crystal	system	theory	remark	result
In2O3 (amorphous)	In atom (bonded to 5 O at 2.06 to 2.20 Å), no defects, quench #4	r2SCAN with semicore states	such values missed their lab check, which had only other elements; a learned potential made the glass	¹¹⁵In NQCC (C_Q) -68 MHz
a-InGaO (In:Ga = 1:2)	In atom (bonded to 5 O; to 6 O without the defect; 2.22 Å from the defect) at an O vacancy (charge 0; the missing O was bonded to 1 In and 2 Ga; nearest metals Ga at 1.6 Å, Ga at 1.7 Å, In at 2.2 Å, In at 3.3 Å and Ga at 3.5 Å)	r2SCAN	such values missed their lab check, which had only other elements; a learned potential made the glass	¹¹⁵In NQCC (C_Q) 297 MHz; EFG asymmetry parameter η 0.61
low-density a-InGaZnO4 model with ρ = 5.24 g·cm⁻³	In atom (bonded to 5 O; 3.84 Å from the defect) at interstitial H (charge +1; as a hydroxyl; nearest metals Zn at 2.7 Å, Zn at 2.7 Å, Zn at 2.7 Å, Zn at 3.5 Å and In at 3.8 Å)	LAK on r2SCAN geometries	such values missed their lab check, which had only other elements; a learned potential made the glass	¹¹⁵In NQCC (C_Q) 218 MHz
a-InGaO (In:Ga = 3:1)	In atom (bonded to 5 O at 2.05 to 2.23 Å), no defects, quench #2	HSE06 on r2SCAN geometries	such values missed their lab check, which had only other elements; a learned potential made the glass	¹¹⁵In NQCC (C_Q) 192 MHz
a-In–Ga–Zn–O with cation ratio In:Ga:Zn = 10:1:1	In atom (bonded to 6 O; to 5 O without the defect; 2.72 Å from the defect) at interstitial H (charge +1; as a hydroxyl; nearest metals Zn at 2.2 Å, In at 2.5 Å, In at 2.6 Å, In at 2.7 Å and In at 2.9 Å)	r2SCAN	such values missed their lab check, which had only other elements; a learned potential made the glass	¹¹⁵In NQCC (C_Q) -156 MHz; EFG asymmetry parameter η 0.54
a-In–Ga–Zn–O with cation ratio In:Ga:Zn = 3:1:2	In atom (bonded to 5 O and 1 H; to 6 O without the defect; 1.88 Å from the defect) at interstitial H (charge -1; as H on metal; nearest metals Zn at 1.8 Å, In at 1.9 Å, Zn at 2.5 Å, In at 2.7 Å and Ga at 3.3 Å)	HSE06 on r2SCAN geometries	such values missed their lab check, which had only other elements; a learned potential made the glass; usually not the lowest form at this charge; includes a lasting rearrangement of the glass	¹¹⁵In NQCC (C_Q) 161 MHz
amorphous In-Ga-Zn oxide (In:Ga:Zn = 3:1:1)	In atom (bonded to 5 O at 2.07 to 2.51 Å), defect-free, quenched sample 3	HSE06 on r2SCAN geometries	such values missed their lab check, which had only other elements; a learned potential made the glass	¹¹⁵In NQCC (C_Q) 231 MHz
a-In–Ga–Zn–O with cation ratio In:Ga:Zn = 5:1:3	In atom (bonded to 6 O at 2.07 to 2.26 Å), no defects, quench #2	LAK on r2SCAN geometries	such values missed their lab check, which had only other elements; a learned potential made the glass	¹¹⁵In NQCC (C_Q) -209 MHz
a-InZnO (In:Zn = 1:3)	In atom (bonded to 4 O; to 5 O without the defect; 2.16 Å from the defect) at an O vacancy holding two H (charge +2; as one H on metal and a hydroxyl; the missing O was bonded to 3 In and 1 Zn; nearest metals Zn at 2.1 Å, In at 2.1 Å, In at 2.2 Å, In at 2.7 Å and Zn at 2.8 Å)	r2SCAN	such values missed their lab check, which had only other elements; a learned potential made the glass	¹¹⁵In NQCC (C_Q) -275 MHz; EFG asymmetry parameter η 0.46
a-In–Ga–Zn–O with cation ratio In:Ga:Zn = 1:2:1	In atom (bonded to 5 O; 2.90 Å from the defect) at an O vacancy holding one H (charge -1; as H on metal; the missing O was bonded to 1 In and 2 Ga; nearest metals Ga at 1.9 Å, In at 2.5 Å, Ga at 2.7 Å, In at 3.0 Å and In at 3.6 Å)	r2SCAN	such values missed their lab check, which had only other elements; a learned potential made the glass; metals trap two of the electrons, and in HSE06 such forms are almost never as stable as charge +1; includes a lasting rearrangement of the glass; the sign means little, as η is near 1	¹¹⁵In NQCC (C_Q) -150 MHz; EFG asymmetry parameter η 0.94
a-In–Ga–Zn–O with cation ratio In:Ga:Zn = 1:4:1	In atom (bonded to 6 O; 3.98 Å from the defect) at an O vacancy (charge 0; the missing O was bonded to 1 In and 2 Ga; nearest metals Ga at 1.3 Å, Ga at 1.6 Å, In at 2.2 Å, In at 3.4 Å and Ga at 3.4 Å)	LAK on r2SCAN geometries	such values missed their lab check, which had only other elements; a learned potential made the glass	¹¹⁵In NQCC (C_Q) -139 MHz
a-In–Ga–Zn–O with cation ratio In:Ga:Zn = 2:1:3	In atom (bonded to 6 O at 2.11 to 2.52 Å), no defects, quench #1	LAK on r2SCAN geometries	such values missed their lab check, which had only other elements; a learned potential made the glass; the sign means little, as η is near 1	¹¹⁵In NQCC (C_Q) -184 MHz
a-In–Ga–Zn–O with cation ratio In:Ga:Zn = 2:1:2	In atom (with a share of the trapped electrons; neighbours O at 2.08, 2.12, 2.25 and 2.31 Å; nearest metal In at 2.93 Å; 2.76 Å from the defect) at interstitial H (charge -1; as a hydroxyl; nearest metals Zn at 2.4 Å, Ga at 2.5 Å, Ga at 2.6 Å, In at 2.8 Å and Ga at 2.8 Å)	r2SCAN	such values missed their lab check, which had only other elements; a learned potential made the glass; the structure isn't a minimum in HSE06; it may ionize in a larger cell; metals trap two of the electrons, and in HSE06 such forms are almost never as stable as charge +1; includes a lasting rearrangement of the glass; the sign means little, as η is near 1	¹¹⁵In NQCC (C_Q) 205 MHz; EFG asymmetry parameter η 0.82
a-InGaO (In:Ga = 1:5)	In atom (bonded to 5 O; 3.96 Å from the defect) at an O vacancy holding two H (charge +2; as one H on metal and a hydroxyl; the missing O was bonded to 3 Ga; nearest metals Ga at 2.0 Å, Ga at 2.2 Å, Ga at 2.6 Å, Ga at 3.2 Å and Ga at 3.4 Å)	r2SCAN	such values missed their lab check, which had only other elements; a learned potential made the glass	¹¹⁵In NQCC (C_Q) -174 MHz; EFG asymmetry parameter η 0.83
amorphous In-Ga-Zn oxide (In:Ga:Zn = 1:3:2)	In atom (bonded to 5 O at 2.04 to 2.54 Å), defect-free, quenched sample 4	r2SCAN	such values missed their lab check, which had only other elements; a learned potential made the glass	¹¹⁵In NQCC (C_Q) -214 MHz; EFG asymmetry parameter η 0.81
a-In–Ga–Zn–O with cation ratio In:Ga:Zn = 4:1:1	In atom (with a share of the trapped electrons; neighbours O at 2.21, 2.28, 2.32, 2.33 and 2.36 Å; nearest metal Ga at 3.23 Å; 1.97 Å from the defect) at an O vacancy (charge 0; the missing O was bonded to 3 In and 1 Zn; nearest metals In at 1.9 Å, In at 2.0 Å, In at 2.4 Å, Zn at 2.7 Å and Ga at 3.6 Å)	LAK on r2SCAN geometries	such values missed their lab check, which had only other elements; a learned potential made the glass; it may ionize in a larger cell; the sign means little, as η is near 1	¹¹⁵In NQCC (C_Q) 112 MHz; EFG asymmetry parameter η 0.80